Computed values

HSE06 on r²SCAN geometries predicts that an O atom (bonded to 1 Ga and 2 Zn; 3.42 Å from the defect) at an O vacancy (charge +2; the missing O was bonded to 1 Ga and 3 Zn; nearest metals Ga at 2.2 Å, Zn at 2.7 Å, Zn at 2.8 Å, Zn at 2.8 Å and Zn at 3.1 Å) in amorphous Ga-Zn oxide (Ga:Zn = 1:1) (remark: such values missed their lab check; a learned potential made the glass; includes a lasting rearrangement of the glass) has a ¹⁷O QCC (C_Q) of 3.78 MHz.
HSE06 on r²SCAN geometries gives an O atom (bonded to 3 Ga; 3.92 Å from the defect) at an O vacancy (charge +2; the missing O was bonded to 3 Ga; nearest metals Ga at 2.3 Å, Ga at 2.3 Å, Ga at 2.9 Å, Ga at 3.0 Å and Zn at 3.3 Å) in amorphous Ga-Zn-O with Ga:Zn = 5:1 (remark: such values missed their lab check; a learned potential made the glass; includes a lasting rearrangement of the glass) a ¹⁷O QCC (C_Q) of 5.90 MHz.
HSE06 on r²SCAN geometries gives an O atom (bonded to 2 In and 2 Ga; 3.16 Å from the defect) at an O vacancy (charge 0; the missing O was bonded to 3 Ga; nearest metals Ga at 1.4 Å, Ga at 1.6 Å, Ga at 2.3 Å, In at 3.2 Å and In at 3.7 Å) in amorphous In-Ga-O with In:Ga = 1:2 (remark: such values missed their lab check; a learned potential made the glass; includes a lasting rearrangement of the glass) a ¹⁷O QCC (C_Q) of 3.40 MHz.
DFT-r2SCAN gives an O atom (bonded to 3 In and 1 Zn; 3.06 Å from the defect) at an O vacancy holding two H (charge +2; as one H on metal and a hydroxyl; the missing O was bonded to 1 In, 1 Ga and 1 Zn; nearest metals Zn at 1.9 Å, Ga at 1.9 Å, In at 2.3 Å, Ga at 3.3 Å and In at 3.7 Å) in amorphous 3:2:1 indium-gallium-zinc oxide (remark: such values missed their lab check; a learned potential made the glass; the sign means little, as η is near 1) a ¹⁷O QCC (C_Q) of -1.95 MHz and a η_Q of 0.93.